{"compound": "bare, unpassivated (0001) surface of the α polymorph of Al2O3", "system": "C atom (bonded to N and 3 C; C-N 1.50 Å, C-C 1.52 to 1.53 Å) of intact adsorbed W(NtBu)2(NMe2)2, coverage 0.73 per nm²", "method": "r²SCAN+rVV10", "height h above the top non-H atom of the adsorbate-free slab [Å]": 3.3}
{"compound": "dried a-SiO2 with strained, exposed Si atoms and 1.4 free OH groups per nm²", "system": "F atom (in C4F6; bonded to C; F-C 1.36 Å; one of 4 alike) of reacted hexafluorobutadiene (inserted into a surface Si-O bond), coverage 0.69 per nm²", "method": "r²SCAN+rVV10", "remark": "one small patch, and a learned potential made the glass; the surface is metastable, as it has a lower form; other products may be lower", "height h above the top non-H atom of the adsorbate-free slab [Å]": 0.0}
{"compound": "hydroxylated (-111) surface of monoclinic HfO2 with 2.3 terminal and 2.3 bridging OH groups per nm²", "system": "Cl atom (bonded to Si, and to Hf of the surface; Cl-Si 2.14 Å, Cl-surface Hf 2.99 Å) of intact adsorbed SiCl4, coverage 0.76 per nm²", "method": "r²SCAN+rVV10", "remark": "at best metastable, as a reacted form is lower", "height h above the top non-H atom of the adsorbate-free slab [Å]": 1.3}
{"compound": "Si(100)-(2×1), with one H on each dimer atom", "system": "F atom (in C4F5; bonded to C; F-C 1.36 Å) of reacted hexafluorobutadiene (split into C4F5 (on Si) and F (on Si)), coverage 0.85 per nm²", "method": "r²SCAN+rVV10", "remark": "other products may be lower", "height h above the top non-H atom of the adsorbate-free slab [Å]": 2.3}